DFT results

r2SCAN and r2SCAN+rVV10 gives ZnGa2Te3Se (P1) (remark: signs depend on the cell's orientation) a Pockels tensor component r$_{61}$ of -0.35 pm/V, a Pockels tensor component r$_{12}$ of -0.33 pm/V, a Pockels tensor component r$_{13}$ of -0.28 pm/V, a Pockels tensor component r$_{62}$ of 0.20 pm/V, a Pockels tensor component r$_{33}$ of 0.20 pm/V and a Pockels tensor component r$_{21}$ of 0.16 pm/V.

r2SCAN and r2SCAN+rVV10 gives Ge$_2$Se$_3$S (Cm, monoclinic) (remark: signs depend on the cell's orientation) a Pockels tensor component r$_{33}$ of -1.11 pm/V, a Pockels tensor component r$_{11}$ of 0.83 pm/V, a Pockels tensor component r$_{42}$ of 0.16 pm/V, a Pockels tensor component r$_{31}$ of -0.16 pm/V, a Pockels tensor component r$_{23}$ of 0.12 pm/V and a Pockels tensor component r$_{51}$ of -0.12 pm/V.

r2SCAN and r2SCAN+rVV10 predicts that CdZn$_2$Te$_3$ (cadmium zinc telluride) (Cc, monoclinic) (remark: signs depend on the cell's orientation) has a Pockels tensor component r$_{33}$ of -4.84 pm/V, a Pockels tensor component r$_{11}$ of 3.46 pm/V, a Pockels tensor component r$_{62}$ of -3.45 pm/V, a Pockels tensor component r$_{21}$ of -3.45 pm/V, a Pockels tensor component r$_{23}$ of 2.48 pm/V and a Pockels tensor component r$_{42}$ of 2.45 pm/V.

r2SCAN and r2SCAN+rVV10 predicts that Sn3GeS4 (Pm) (remark: signs depend on the cell's orientation) has a Pockels tensor component r$_{21}$ of -0.57 pm/V, a Pockels tensor component r$_{31}$ of -0.51 pm/V, a Pockels tensor component r$_{53}$ of -0.35 pm/V and a Pockels tensor component r$_{42}$ of -0.24 pm/V.

r2SCAN and r2SCAN+rVV10 predicts that GeTaF$_7$ (P2$_1$, monoclinic) (remark: signs depend on the cell's orientation) has a Pockels tensor component r$_{22}$ of 8.06 pm/V, a Pockels tensor component r$_{32}$ of -3.86 pm/V, a Pockels tensor component r$_{12}$ of -1.94 pm/V, a Pockels tensor component r$_{63}$ of -1.24 pm/V, a Pockels tensor component r$_{61}$ of -1.23 pm/V and a Pockels tensor component r$_{52}$ of -1.00 pm/V.

r2SCAN and r2SCAN+rVV10 predicts that Cu$_2$Al$_2$Te$_3$Se (C2, monoclinic) (remark: signs depend on the cell's orientation) has a Pockels tensor component r$_{61}$ of 0.76 pm/V and a Pockels tensor component r$_{22}$ of -0.61 pm/V.

r2SCAN predicts that SrCaZn$_2$F$_8$ (strontium calcium zinc fluoride) (I$\bar{4}$, tetragonal) (remark: signs depend on the cell's orientation) has a Pockels tensor component r$_{63}$ of -0.23 pm/V, a Pockels tensor component r$_{41}$ of 0.19 pm/V, a Pockels tensor component r$_{51}$ of -0.08 pm/V and a Pockels tensor component r$_{13}$ of 0.01 pm/V.

r2SCAN and r2SCAN+rVV10 gives ZnBeTe$_2$ (zinc beryllium telluride) (Pmn2$_1$, orthorhombic) (remark: signs depend on the cell's orientation) a Pockels tensor component r$_{33}$ of -2.11 pm/V, a Pockels tensor component r$_{23}$ of 0.81 pm/V, a Pockels tensor component r$_{13}$ of 0.76 pm/V, a Pockels tensor component r$_{42}$ of 0.72 pm/V and a Pockels tensor component r$_{51}$ of 0.66 pm/V.

r2SCAN and r2SCAN+rVV10 gives AsSeS (P2$_1$, monoclinic) (remark: signs depend on the cell's orientation) a Pockels tensor component r$_{63}$ of 0.20 pm/V and a Pockels tensor component r$_{32}$ of 0.02 pm/V.

r2SCAN predicts that Ca2MoO5 (C2) (remark: signs depend on the cell's orientation) has a Pockels tensor component r$_{61}$ of 2.04 pm/V, a Pockels tensor component r$_{32}$ of 1.04 pm/V, a Pockels tensor component r$_{43}$ of 0.98 pm/V, a Pockels tensor component r$_{22}$ of 0.70 pm/V, a Pockels tensor component r$_{12}$ of 0.30 pm/V and a Pockels tensor component r$_{52}$ of -0.24 pm/V.

r2SCAN and r2SCAN+rVV10 gives Al$_2$Se$_3$ (aluminum selenide) (Cc, monoclinic) (remark: signs depend on the cell's orientation) a Pockels tensor component r$_{33}$ of -3.43 pm/V, a Pockels tensor component r$_{21}$ of -1.90 pm/V, a Pockels tensor component r$_{62}$ of -1.81 pm/V, a Pockels tensor component r$_{23}$ of 1.78 pm/V, a Pockels tensor component r$_{11}$ of 1.50 pm/V and a Pockels tensor component r$_{42}$ of 1.27 pm/V.

r2SCAN gives NaAlO2 (Pna21) (remark: signs depend on the cell's orientation) a Pockels tensor component r$_{33}$ of 1.35 pm/V, a Pockels tensor component r$_{23}$ of -0.86 pm/V, a Pockels tensor component r$_{51}$ of -0.63 pm/V, a Pockels tensor component r$_{42}$ of -0.60 pm/V and a Pockels tensor component r$_{13}$ of -0.59 pm/V.

r2SCAN predicts that K$_2$HAsO$_4$·6H$_2$O (Cc, monoclinic) (remark: signs depend on the cell's orientation) has a Pockels tensor component r$_{42}$ of 0.67 pm/V, a Pockels tensor component r$_{21}$ of -0.17 pm/V, a Pockels tensor component r$_{11}$ of 0.08 pm/V and a Pockels tensor component r$_{62}$ of -0.03 pm/V.

r2SCAN gives LaYO$_3$ (lanthanum yttrium oxide) (C2, monoclinic) (remark: signs depend on the cell's orientation) a Pockels tensor component r$_{52}$ of 0.04 pm/V and a Pockels tensor component r$_{63}$ of 0.00 pm/V.

r2SCAN and r2SCAN+rVV10 predicts that BaGa$_4$Se$_7$ (barium gallium selenide) (Pc, monoclinic) (remark: signs depend on the cell's orientation) has a Pockels tensor component r$_{11}$ of 1.74 pm/V, a Pockels tensor component r$_{31}$ of -1.44 pm/V, a Pockels tensor component r$_{62}$ of -1.06 pm/V and a Pockels tensor component r$_{21}$ of -1.00 pm/V.

r2SCAN predicts that Sr$_2$Zn$_2$O$_2$TeSe (P3m1, trigonal) (remark: signs depend on the cell's orientation) has a Pockels tensor component r$_{33}$ of -2.74 pm/V, a Pockels tensor component r$_{51}$ of -0.99 pm/V, a Pockels tensor component r$_{13}$ of -0.65 pm/V and a Pockels tensor component r$_{22}$ of -0.04 pm/V.